Simulation summary

Mo6RhAl in Pm-3 / r²SCAN (remark: doubtful: the average over energy may be far from the value at the Fermi level itself, and can even change the other way) / density of states within about 0.2 eV of the Fermi energy 0.958 states/eV per atom
CrIrSe in Cmcm, in the CrIrTe lattice / r2SCAN+D3(BJ) / density of states within about 0.2 eV of the Fermi energy 0.383 states/eV per atom
Ti3HfCN3 in P4/mmm / r2SCAN+SOC / density of states within about 0.2 eV of the Fermi energy 0.377 states/eV per atom
YRu2Sb2 in I4/mmm / PBEsol+SOC / density of states within about 0.2 eV of the Fermi energy 0.477 states/eV per atom